DFT results

When the (023) surface of Cr2GeN in Cmcm is calculated with r2SCAN, the surface energy is 1.23 J/m².

When a (010) slab of La4Cr4O11 in No. 13 is calculated with r²SCAN+U, the surface energy is 1.47 J/m².

We ran r2SCAN on a (112) slab of Cs2AuBi in No. 63 and found that its surface energy is 0.20 J/m².

We ran r2SCAN on a (10-10) slab of MnFe6Ni in No. 187 and found that its surface energy is 2.04 J/m².

We ran PBEsol on the (102) surface of LuCoC in P42/mmc and found that its surface energy is 2.03 J/m².

We ran r2SCAN on a (02-21) slab of YIrW3O12 in No. 148 and found that its surface energy is 0.77 J/m².

When the (114) surface of chalcopyrite ZnGeSb2 in I-42d is calculated with r²SCAN+rVV10, the surface energy is 0.71 J/m².

We ran r2SCAN on a (011) slab of CoPd5Ge3 in No. 38 and found that its surface energy is 1.38 J/m².

We ran r²SCAN+rVV10 on a (10-11) slab of Cs6O(NO3)(N3)3 in No. 167 (remark: perhaps lowered by a distortion) and found that its surface energy is 0.20 J/m².

We ran PBEsol on a (210) slab of orthorhombic PtGe and found that its surface energy is 1.20 J/m².

When a (001) slab of Y3CuTe5 in No. 63 is calculated with r2SCAN, the surface energy is 0.39 J/m².

We ran r²SCAN+U on the (100) surface of FeMoF6 in Pmn21 and found that its surface energy is 0.71 J/m².